{"compound": "magnesium aluminum hydride", "system": "nanosheet, biaxially strained in plane by +1.5%", "method": "PET-OMAD-S (machine-learned potential)", "E_strain [meV/atom]": 1.171, "mean normal membrane stress (tension positive) [N/m]": 0.500}
{"compound": "Ni2In3", "space_group": "P-3m1, trigonal", "system": "ε_biax = +1.5% in the (11-20) plane", "method": "DFT (LDA)", "remark": "doubtful", "E_strain [meV/atom]": 4.481}
{"compound": "alpha-aluminum oxide", "space_group": "R-3c, rhombohedral", "system": "ε_biax = -1.2% in the (0001) plane", "method": "DFT (LDA)", "E_strain [meV/atom]": 4.760, "average of the two in-plane principal stresses (tension taken as positive) [GPa]": -7.397}
{"compound": "sodium indate", "space_group": "R-3m, rhombohedral", "system": "uniaxial [11-20] strain of -2%", "method": "DFT (PBEsol)", "E_strain [meV/atom]": 3.215, "applied uniaxial stress (σ > 0 for tension) [GPa]": -3.997}
{"compound": "PbTiO3", "space_group": "P4mm", "system": "+2.4% biaxial strain in the (001) plane", "method": "vdW-DF-C09", "E_strain [meV/atom]": 12.55, "average of the two in-plane principal stresses (tension taken as positive) [GPa]": 6.880}
{"compound": "LiGaW2O8", "space_group": "P2/c, monoclinic", "system": "[001]–[010] shear strain: +3%", "method": "DFT (PBEsol)", "E_strain [meV/atom]": 2.385, "shear stress component [GPa]": 2.359}
{"compound": "InGaAlP3", "space_group": "P3m1, trigonal", "system": "under biaxial strain of +2% in the (0001) plane, other dimensions fixed", "method": "GFN1-xTB (tight binding)", "E_strain [meV/atom]": 8.848, "average of the two in-plane principal stresses (tension taken as positive) [GPa]": 2.960}
{"compound": "wurtzite GaSb", "space_group": "P63mc", "system": "+2.4% uniaxial strain along [11-20]", "method": "DFT (PBEsol)", "E_strain [meV/atom]": 3.721, "applied uniaxial stress (σ > 0 for tension) [GPa]": 1.820}
{"compound": "YRh3C", "space_group": "Pm-3m, cubic", "system": "uniaxial [111] strain of +1.5%", "method": "r2SCAN+D3(BJ)", "E_strain [meV/atom]": 2.220, "applied uniaxial stress (σ > 0 for tension) [GPa]": 3.380}
{"compound": "Mg2STe", "space_group": "P3m1, trigonal", "system": "ε_biax = +2% in the (11-20) plane", "method": "DFT (PBE)", "E_strain [meV/atom]": 4.503, "average of the two in-plane principal stresses (tension taken as positive) [GPa]": 1.249}
{"compound": "K2Na2OI2", "space_group": "I4/mmm, tetragonal", "system": "[100]–[001] shear strain: +1.8%", "method": "DFT (r2SCAN)", "E_strain [meV/atom]": 0.189, "shear stress component [GPa]": 0.109}
{"compound": "InGa4As2Sb3", "space_group": "R3m, rhombohedral", "system": "ε_biax = +3% in the (0001) plane", "method": "DFT (PBEsol)", "E_strain [meV/atom]": 16.85, "average of the two in-plane principal stresses (tension taken as positive) [GPa]": 3.202}
{"compound": "Ti2CN", "space_group": "R-3m, rhombohedral", "system": "under biaxial strain of +2.25% in the (0001) plane, other dimensions fixed", "method": "PET-OMat-S (machine-learned potential)", "E_strain [meV/atom]": 18.48, "average of the two in-plane principal stresses (tension taken as positive) [GPa]": 12.90}
{"compound": "Ga3AsP2O12", "space_group": "C2, monoclinic", "system": "ε_biax = +0.8% in the (100) plane", "method": "DFT (PBEsol)", "E_strain [meV/atom]": 0.416, "average of the two in-plane principal stresses (tension taken as positive) [GPa]": 0.616}
{"compound": "Ga7P6As", "space_group": "Imm2, orthorhombic", "system": "uniaxial [100] strain of -2%", "method": "GFN1-xTB (tight binding)", "E_strain [meV/atom]": 2.969, "applied uniaxial stress (σ > 0 for tension) [GPa]": -2.136}
{"compound": "half-Heusler TiCoSb", "space_group": "F-43m", "system": "-3% biaxial strain in the (111) plane, other dimensions held", "method": "revPBE", "E_strain [meV/atom]": 32.84}